Simulation summary

| compound | space group | case | method | remark | density of states within about 0.4 eV of the Fermi level [states/eV per atom] |
|---|---|---|---|---|---|
| Ag7Al3 | P-1 | Pb-on-Al substitution (Pb_Al) (next to 12 Ag), 1 in 9 | PBEsol | - | 0.267 |
| PdSi2 | Pnnm | - | HISS | doubtful: the k-mesh, or the interpolation on it, may be too coarse | 0.238 |